{"compound": "hexagonal La2O3", "space_group": "P-3m1", "system": "Al on La's site next to interstitial O, charge -2", "method": "r2SCAN meta-GGA", "Bader atomic charge at a single O site (distance to defect centre: 0.8 Å) [e]": -1.52, "Bader atomic charge at a single La site (distance to defect centre: 1.9 Å) [e]": 2.07, "Bader atomic charge at a single O site (distance to defect centre: 2.2 Å) [e]": -1.34, "avg. Bader charge (2 La sites, 2.4 Å from defect center) [e]": 2.10, "Bader atomic charge at a single O site (distance to defect centre: 2.6 Å) [e]": -1.50, "avg. Bader charge (2 O sites, 2.8 Å from defect center) [e]": -1.35}
{"compound": "ZnTe", "space_group": "F-43m", "system": "vacancy of Zn, net spin 0 μB at charge 0 and 1 μB at charge -1", "method": "HISS + one-dimensional multiphonon theory with HSE06 coupling", "remark": "the spin is unsure; one vibration describes it poorly; from an extrapolated curve; other routes probably dominate; such values missed their lab check badly, and real capture can be far faster", "hole capture cross-section σp at 300 K via direct multiphonon emission, defect charge q = -1 before capture [cm²]": 2e-16}
{"compound": "bixbyite In2O3", "space_group": "Ia-3", "system": "Hf on In's site next to Zn on In's site, charge +1, spin 1/2, on the In site with 6 O at a mean 2.19 Å and the In site with 6 O at a mean 2.19 Å, about C1 symmetry, nucleus: In with 6 O at 2.12 to 2.34 Å, 4.77 Å from the atom with the most spin", "method": "HSE06 hybrid DFT", "remark": "a lower, rearranged state exists", "¹¹⁵In nuclear quadrupole coupling constant [MHz]": -119, "EFG asymmetry (Vxx − Vyy)/Vzz": 0.60, "Voronoi atomic spin population ρ [electrons]": -0.002, "site-projected net spin of s character (PAW sphere) [electrons]": -0.005, "local p-channel spin population (PAW-sphere projection) [electrons]": -0.002, "d-projected spin magnetization within the atom's PAW sphere [electrons]": 0.005}
{"compound": "PH₂* → PH* + H* on the Al-terminated NiAl(100) surface", "method": "optB88-vdW//rev-vdW-DF2", "remark": "the same calculation in rev-vdW-DF2 missed its lab check", "ETS − EIS, with the adsorbed reactant as initial state [eV]": 0.68}